| crystal | symmetry | theory | remark | hole mass (harmonic mean over directions) [m_e] |
|---|---|---|---|---|
| In2O3 | P3121 | PW91 | doubtful | 2.013 |